DFT results

At the PBEsol at r2SCAN's lattice level, the C–Cl complex (C_{Si}–Cl_{i}) in Si (charge -1, Cs but nearly C3v symmetry, local vibrational mode: the 3rd highest of 3, mainly a stretch of Si-Cl) shows a harmonic wavenumber (64-site cell, one k-point) of 520 cm-1.

At the HSE06 at r2SCAN's lattice level, Al on Si's site next to B on Si's site in α-quartz SiO2 in P3221 (charge -1, C1 symmetry, local vibrational mode: the only one, in a phonon gap) (remark: its lab check passed, but had no case like this; may lie within the host's longitudinal optical band) shows a harmonic wavenumber of 937 cm-1.